Simulation summary

We ran r²SCAN+U on the Ti3V2O9(100) surface (C2/c, No. 15) (O termination above Ti) and found that its magnetic moment within the atomic spheres of the uppermost V atoms is 1.38 μ_B.